According to r2SCAN, the oxygen vacancy (V_O) with adjacent lanthanum-for-hafnium substitution (2 La for 2 Hf) near the interface of amorphous SiO$_2$ with amorphous HfO$_2$ (within non-crystalline HfO$_2$, 2.7 Å from interface no. 1) (remark: one site in one model; one charge is only metastable; the glass itself may hold the carrier; includes a wider rearrangement of the stack; the same calculation in HSE06 missed its lab check) has an ε(-1/-2) − E$_{VBM}$, a-HfO$_2$ of 4.56 eV.
At the r2SCAN+rVV10 level, the band of the O-H stretch of hydrogen-bonded OH bonded to Si (one mode per cell) at the reacting site after the step O-SiMe3* + InMe3 → O-InMe2* + SiMe4 (earlier: SiMe3(NMe2) binds at O-H and loses NMe2 as HNMe2) on alpha-cristobalite SiO$_2$ (101) surface carrying 4.9 × 10¹⁴ single silanols/cm² (computational cell 1.6 nm² in area) (remark: not checked against measurements; the product may have lower forms) shows an infrared band strength per cell for out-of-plane polarisation of 5.9 km/mol.
According to DD-PBE0, interstitial H in amorphous In-W oxide (In:W = 14:1) (mean over sites) (remark: a learned potential made the glass; not checked against measurements; some of its traps are shallow in r2SCAN, and may ionise in a larger cell) has a hydride-to-hydroxyl conversion energy at charge -1 with two electrons trapped beside the OH of -0.64 eV.
According to ωB97M-V/SMD//B3LYP-D4 with no outer waters, the aqueous conversion of [Ru(C2H7NO)2(H2O)2]²⁺ (octahedral, singlet, ligand bound by 2 alcohol OH and 2 amine N, protonated at coordinated alcohol O ×2) to [Ru(C2H7NO)2(H2O)3]²⁺ (octahedral, singlet, ligand bound by 1 alcohol OH and 2 amine N, protonated at alcohol O and coordinated alcohol O) (balanced by liquid water; ligand, in any protonation state: ethanolamine) (remark: not checked against measurements) has a ΔG° at 25 °C of 19.7 kJ/mol.
According to r2SCAN on HSE06 geometries, a defect pair of a fluorine-on-oxygen substitution and an yttrium-on-hafnium substitution in m-hafnium dioxide (charge +1, spin 1/2, on the O site with 3 Hf at a mean 2.08 Å, about C1 symmetry, nucleus: O with 3 Hf at 2.06 to 2.17 Å, 2.51 Å from the atom with the most spin) has an eQV_zz/h at the ¹⁷O nucleus of -3.27 MHz and a net spin within the atom's Voronoi cell of 0.204 electrons.
At the RPBE//rev-vdW-DF2 level, the splitting of adsorbed CO into adsorbed carbon and oxygen atoms on the molybdenum (110) surface already carrying 8.9 chlorine atoms per square nanometer (slab area 1.12 × 10⁻¹⁴ cm² per cell) (remark: the barrier may be too high, as the path starts above the reactants' lowest state; any barrier to entering the layer is left out) shows a TS energy vs. gas-phase reactant of 1.37 eV.
At the r2SCAN+rVV10 level, layered hexagonal (held flat) AlN with Mg on 8.33% of the cation sites and Hf on 8.33% of the cation sites (clamped to the wurtzite phase's (0001) plane at -3% biaxial strain, one quasi-random Al40Mg4Hf4N48 cell) shows an average QTAIM atomic charge of Al of 2.52 e, an average QTAIM atomic charge of Mg of 1.69 e, an average QTAIM atomic charge of Hf of 2.32 e and an average QTAIM atomic charge of N of -2.43 e.
At the ωB97M-V//r2SCAN+rVV10 level, trisilylamine adsorbed on chlorinated rutile TiO2(110), with 2.6 terminal Cl and 2.6 bridging Cl per nm² (0.87 intact molecules per nm²) (remark: not checked against measurements; depends on the slab's thickness; at best metastable, as a reacted form is lower in r2SCAN+rVV10) shows an adsorption energy (negative if bound) of -1.07 eV.
According to r2SCAN, an In atom (bonded to 6 O; 4.00 Å from the defect) at an O vacancy holding two H (charge 0; as two H on metals; the missing O was bonded to 3 In and 1 Zn; nearest metals In at 2.1 Å, In at 2.1 Å, Zn at 2.3 Å, In at 2.5 Å and Zn at 2.9 Å) in amorphous 3:1:1 indium-gallium-zinc oxide (remark: such values missed their lab check, which had only other elements; a learned potential made the glass) has a nuclear quadrupole interaction constant C_Q(¹¹⁵In) of -407 MHz and a quadrupole asymmetry parameter η of 0.07.
At the PBEsol (partly with r2SCAN force constants) + T-matrix and Boltzmann transport level, N on O's site in wurtzite ZnO (P63mc) (charge +1, 2 unpaired electrons, no free-carrier scattering, 1e20 defects/cm³) (remark: the same calculation in r2SCAN missed its lab check on dopants that give free carriers; the defect's scattering is probably a little low; leaves out scattering by the defect's spin or reorientation; from a small supercell, whose images affect the defect strongly; sensitive to a small gap between the defect's levels) shows an average phonon-defect scattering rate at 1.5 THz due to force-constant changes only of 6.3 ns⁻¹, an average phonon-defect scattering rate at 2 THz due to force-constant changes only of 23 ns⁻¹, an average phonon-defect scattering rate at 3 THz due to force-constant changes only of 44 ns⁻¹ and an average phonon-defect scattering rate at 4 THz due to force-constant changes only of 39 ns⁻¹.
According to r2SCAN, a germanium vacancy near the interface of SiO$_2$ with the (001) surface of relaxed Si$_{0.25}$Ge$_{0.75}$ (in the Si$_{0.25}$Ge$_{0.75}$, 3.3 Å away from interface 2, site bonded to 3 germanium and 1 silicon atoms) (remark: one site in one model; shallow levels aren't counted; a nearby site is lower; a lower state of another sort isn't counted) has an equilibrium trap charge state with the Fermi level at E$_v$ of Si$_{0.25}$Ge$_{0.75}$ of -1 e and an equilibrium charge state with E$_F$ at the conduction band edge of Si$_{0.25}$Ge$_{0.75}$ of -2 e.
According to rev-vdW-DF2, an ordered monolayer of the amine C12H27N (R-NH2 → RNH2*, R = dodecyl) on bare (110) surface of RuAl (surface density 3.19 molecules per nm², 2 in each cell) (remark: not checked against measurements; r2SCAN+rVV10's magnetism here may be an artefact) has an average reaction energy per adsorbate (uncoated surface and gas as reference, negative = favourable) of -2.05 eV, an area-normalized reaction energy with respect to the uncoated substrate and the vapor (negative values favorable) of -6.5 eV/nm² and a work function of the surface without the monolayer of 4.97 eV.
According to r2SCAN, one H captured at an O vacancy in the amorphous phase of In$_2$O$_3$ (cells of 150 atoms) (H attached to In (1.83 Å) and a second In (2.01 Å), 2.69 Å from the closest O, charge state q = +1) (remark: a learned potential made the glass; this method's wavenumbers just missed their lab check) has a highest harmonic vibrational frequency of H of 1460 cm^-1 and a net atomic charge of H from Bader analysis of -0.43 e.
At the r2SCAN ΔSCF on r2SCAN+rVV10 geometries level, a surface O atom (bonded to H and Si, and to Al of the adsorbate; donating an H bond to O; level with the adsorbate-free surface's top heavy atom) beside intact adsorbed AlMeCl2 on Si(100)(2×1) with 0.5 ML OH and 0.5 ML H paired on each dimer, with OH confined to one side of the row (coverage = 0.85/nm2) (remark: its lab check passed, but had no case like this; the surface is metastable, as it has a lower form) shows a BE(O 1s) relative to E$_{vac}$ of the surface prior to adsorption (single-line experimental calibration) of 537.75 eV.
At the r2SCAN ΔSCF on r2SCAN+rVV10 geometries level, a Sn atom (in ClSn; bonded to Cl, and to 3 Ir of the surface) of reacted SnCl4 (split into ClSn (on Ir) and 3 × Cl (on Ir)) on Ir(111), with a quarter layer of O in fcc hollows (2×2) (coverage 0.98 per nm²) (remark: its lab check passed, but had no case like this; its calibration, in a metal, may not carry over; other products may be lower) shows a Sn 3d5/2 BE (vs. E$_F$, one-point calibration to experiment) of 485.66 eV.
At the PBEsol ΔSCF on r2SCAN+rVV10 geometries level, an O atom (in C4H10GaO3; bonded to C and O) of the adsorbed product of the step O-GaEt2* + O3 → O-GaEt(CH2CH2-OOOH)* (earlier: GaEt3 binds at O-H and loses Et as C2H6) on hydroxyl-terminated beta-Ga$_2$O$_3$ (010) surface carrying 5.8 OH/nm² at terminal sites and 5.8 OH/nm² at bridging sites (coverage = 0.73/nm2) (remark: its lab check passed, but had no case like this; the product may have lower forms; less sure, as electrons probably drifted into a level that the hole pulls down) shows a BE(O 1s) relative to E$_{vac}$ of the surface prior to adsorption (single-line experimental calibration) of 538.54 eV and an O 1s binding energy shift relative to the substrate peak of 2.77 eV.
According to CCSD(T)//ωB97X-D3(BJ), the gas-phase dissociation La(SMe)3 → La(SMe)2 + SMe (remark: not checked against measurements) has a BDE(0 K) of 3.84 eV.
At the binary-encounter-Bethe (BEB) theory on Hartree-Fock orbitals with an ωB97M-V threshold level, gaseous SrCp (name: (cyclopentadienyl)strontium) (remark: this method missed its lab check) shows a maximum total EI cross section of 16.4 Å².
At the rev-vdW-DF2 level, the reaction Mo((CH3)3CN)(N(CH3)2)2* → Mo((CH3)3CN)(N(CH3)2)* + N(CH3)2* on Mo/Si-terminated tetragonal MoSi2(110) (remark: this method missed its lab check) shows a transition-state energy relative to the adsorbed reactant of 0.63 eV.
According to harmonic transition-state theory on r2SCAN+rVV10//rev-vdW-DF2, H-H bond scission in adsorbed H$_2$ to give 2 H* on Rh(111) precovered by 11.9 F nm⁻² (slab area 1.01 × 10⁻¹⁴ cm² per cell) (remark: the same calculation in rev-vdW-DF2 missed its lab check on clean surfaces' barriers; the saddle has no imaginary mode on a rigid slab; the saddle is mainly another motion than the bond's breaking; the slab's lower magnetic state isn't used) has a log10(k$_1$/s⁻¹), forward step, T = 200 °C of 6.0, a log10(k$_1$/s⁻¹), forward step, T = 300 °C of 7.1, a log10(k$_1$/s⁻¹), forward step, T = 400 °C of 8.0, a log10 of the reverse rate coefficient in s⁻¹ per surface site at 300 °C, for unit coverages of the reacting species of 12.4 and a log10 of the reactive uptake coefficient at 300 °C, excluding site blocking by the layer of -4.3.
At the ωB97X-D3(BJ) level, gaseous Y(OH)(OiPr)2⁻ (doublet, anion of: hydroxodiisopropoxoyttrium) shows a Hirshfeld charge on Y of 0.22 e, a sum of Hirshfeld atomic charges over the OH ligand of -0.38 e, a Hirshfeld charge on each isopropoxo ligand of -0.43 e, an Y Hirshfeld spin population of 0.93, a Hirshfeld spin density on the hydroxide ligand of 0.01 and a Hirshfeld spin population on each isopropoxo ligand of 0.03.
At the r2SCAN level, an O atom (of a hydroxyl; neighbours In at 2.10 Å (which has 6 O), In at 2.26 Å (6 O), In at 2.32 Å (5 O); H at 0.975 Å; 0.98 Å from the defect) at two interstitial H from a split H2 (charge 0; as one H on metal and a hydroxyl; the metals nearest to either H are In at 1.9 Å, In at 2.0 Å, In at 2.5 Å, In at 2.6 Å and In at 2.7 Å) in amorphous 10:1:1 indium-gallium-zinc oxide (remark: not checked against measurements; a learned potential made the glass; with the core hole its sign may differ) shows an O 1s binding energy shift in the initial-state approximation, relative to the O mean in the pristine film of 0.93 eV and an initial-state O 1s core-level binding energy shift relative to the same atom in the defect-free structure of 1.91 eV.
According to r2SCAN, Pt migration by the interstitial mechanism in theta-Al2O3 (C2/m) (path: the lowest for long-range travel along one line, charge 0) (remark: not checked against measurements) has a lowest principal value of the elastic dipole difference, saddle point minus orientation-averaged ground state (positive = expansive) of -2.1 eV, a middle principal value of the elastic dipole difference between the transition state and the orientational average of the ground state, positive for expansion of 0.5 eV and a largest principal value of the saddle-point elastic dipole tensor relative to the orientationally averaged ground-state dipole tensor (positive for lattice expansion) of 9.4 eV.
According to HISS, a Si vacancy near the interface of SiO2 on 4H-SiC(1-100) (1.0 Å into the 4H-SiC from interface 1, at a site bonded to 3 C + 1 O) (remark: one site in one model; the defect moves or rebonds away from this site; includes a wider rearrangement of the stack; its rebonding leaves an atom further out short of a bond; not converged with the cell's size; the same calculation in HSE06 missed its lab check) has an effective electron correlation energy, U_eff, of the defect in charge state -1 of 1.68 eV and an effective electron correlation energy, U_eff, of the defect in charge state -2 of -0.14 eV.
At the transition-state theory on HSE06-D3(BJ)//r2SCAN+rVV10 with a ωB97M-V cluster correction level, the etch step (*Ge)(*GeH)(*Si)Si(OH) + H2O(g) + H2O(g) → (*Ge)(*Si)Si(OH)2 + *GeH2 + H2O(g) (H2O breaking the Si-Ge dimer bond, with a second H2O as the proton's relay) on Si0.5Ge0.5(100)-(2×1), with one H on each dimer atom (at the Si that starts bonded to O at 1.66, Si at 2.36, Ge at 2.40 and Ge at 2.46 Å, whose 2.46 Å bond breaks, 1.22 nm² cell) (remark: r2SCAN+rVV10 missed its lab check on barriers; one random arrangement of the alloy; the saddle may be that of another motion) shows a log10 of the rate constant in s⁻¹ for reaction from the adsorbed state at 25 °C of -4.4, a log10 of the rate constant in s⁻¹ for reaction from the adsorbed state at 250 °C of 2.3 and a log10 of the rate constant in s⁻¹ for reaction from the adsorbed state at 600 °C of 5.8.
According to HSE06 (relaxed in HSE06), an O vacancy holding two H in amorphous InGaZnO4 of low density (4.75 g/cm³) (remark: a learned potential made the glass; not checked against measurements; a larger cell would probably lower r2SCAN's barrier at some sites) has a site-to-site spread (one standard deviation) of the lowest elementary-hop barrier from two metal-coordinated H to one metal-coordinated H plus a hydroxyl in the 0 charge state of 0.39 eV.
At the rev-vdW-DF2 level, a bilayer of HfSSe (S-Hf-Se from the bottom) on HfSe2 in AbC AcB stacking (sites lettered from the bottom, anions in capitals, strained to a common lattice) (remark: not checked against measurements) shows a theoretical E$_g$ of 0.35 eV.
At the r2SCAN level, an O atom (bonded to 2 In and 1 Ga at 1.95 to 2.23 Å) in amorphous oxide of In and Ga in the atomic ratio 1:2 (no defects, quench #5) (remark: such values missed their lab check; a learned potential made the glass) shows an oxygen-17 quadrupolar coupling C_Q of 3.81 MHz and a quadrupole asymmetry parameter η of 0.62.
At the r2SCAN level, an In atom (bonded to 5 O at 2.14 to 2.16 Å) in amorphous 2:1:3 indium-gallium-zinc oxide (no defects, quench #5) (remark: such values missed their lab check, which had only other elements; a learned potential made the glass) shows a nuclear quadrupole interaction constant C_Q(¹¹⁵In) of 234 MHz and a quadrupole asymmetry parameter η of 0.46.
At the HISS level, an iridium-on-titanium substitution in tetragonal strontium titanium oxide (I4/mcm, no. 140) (N↑ − N↓ equivalent to 2 μB at q = +1 and 1 μB at q = 0) (remark: depends on the cell's size; may include a distortion of the host itself; such barriers missed their lab check, and real ones can be far lower) shows an E$_b$ (Marcus), electron capture, q = +1 of 0.31 eV and an activation barrier for capture of a hole at charge 0, Marcus model of 0.25 eV.
At the rev-vdW-DF2//r2SCAN+rVV10 level, the reaction 1/2 N2(g) → N(surface) on tungsten (110) surface, bare before adsorption, with 7.1 × 10¹⁴ N atoms/cm² adsorbed (periodic surface cell, 0.85 nm² in area) (remark: r2SCAN+rVV10 missed its lab check) shows a coverage-averaged reaction energy, 0 → this coverage of -1.85 eV and an average ΔE of reaction over the coverage range from 4.7 per nm² to the present coverage of -1.58 eV.
At the HSE06 level, a defect pair of a gallium-on-zirconium substitution and a titanium-on-zirconium substitution in monoclinic zirconium oxide (charge 0, spin 1/2, about C1 symmetry, nucleus: O with 1 Ti at 1.96 Å and 1 Zr at 2.15 Å, with the most spin) (remark: a lower, rearranged state exists) shows a principal component of A(¹⁷O) with the smallest absolute value of 74.1 MHz, a ¹⁷O principal hyperfine coupling constant (middle by magnitude) of 74.7 MHz, a ¹⁷O A-tensor eigenvalue of largest magnitude of -296 MHz and a core-polarization contribution to the ¹⁷O isotropic hyperfine coupling constant of 108 MHz.